When a (001) slab of monoclinic CdIn₂ (space group #12) (15.2 Å thick) is calculated with GGA-PBE (remark: doubtful), the N(E) within ~0.2 eV of EF is 0.386 states/eV per atom.
We ran r2SCAN meta-GGA on a (101̄0) slab of trigonal Hf₂ZrCN₂ (space group #164) (11.3 Å thick) and found that its N(E) within ~0.2 eV of EF is 0.238 states/eV per atom.
When a (101̄1) slab of rhombohedral Pt₂Cu₃ (space group #166) (9.2 Å thick) is calculated with GGA-PBEsol, the N(E) within ~0.2 eV of EF is 0.690 states/eV per atom.
When tetragonal Lu₂Pd₂Pb (space group #127) is calculated with DFT-LDA, the N(E) within ~0.2 eV of EF is 0.544 states/eV per atom.
When orthorhombic HfZrNbN₃ (space group #44) is calculated with optB88-vdW, the N(E) within ~0.2 eV of EF is 0.315 states/eV per atom.
We ran DFT-LDA on Sb2Te3 (space group Immm) and found that its N(E) within ~0.2 eV of EF is 0.618 states/eV per atom.
We ran GGA-PBEsol on a (001) slab of C49-TiSi₂ (3.6 Å thick) (remark: doubtful) and found that its N(E) within ~0.2 eV of EF is 0.673 states/eV per atom.
When MoPt2-type VNi₂ is calculated with WC, the N(E) within ~0.2 eV of EF is 0.849 states/eV per atom and the ⟨vF⟩ is 3.513 10⁵ m/s.
When a (100) slab of tetragonal YB₄ (space group #127) (3.5 Å thick) is calculated with r2SCAN meta-GGA, the N(E) within ~0.2 eV of EF is 0.272 states/eV per atom.
When trigonal ZnAl₂ (space group #164) is calculated with PW91, the N(E) within ~0.2 eV of EF is 0.337 states/eV per atom and the ⟨vF⟩ is 13.20 10⁵ m/s.
We ran GGA-PBEsol on alpha-TiO and found that its N(E) within ~0.2 eV of EF is 0.391 states/eV per atom.
When a (112̄0) slab of trigonal GeSi₂C₂Sn (space group #156) (7.0 Å thick) is calculated with GGA-PBEsol, the N(E) within ~0.2 eV of EF is 0.417 states/eV per atom.
When a (0001) slab of alpha-Ti (4.6 Å thick) is calculated with RPBE, the N(E) within ~0.2 eV of EF is 2.090 states/eV per atom.
We ran GGA-PBE on orthorhombic Ni₂GeSi (space group #25) and found that its N(E) within ~0.2 eV of EF is 0.323 states/eV per atom and its ⟨vF⟩ is 5.754 10⁵ m/s.
We ran r2SCAN meta-GGA on the (001) surface of B11 ZrAg (space group P4/nmm) (19.6 Å film) and found that its N(E) within ~0.2 eV of EF is 0.855 states/eV per atom.
When MoN (space group P63/mmc) is calculated with r2SCAN+rVV10, the N(E) within ~0.2 eV of EF is 0.362 states/eV per atom.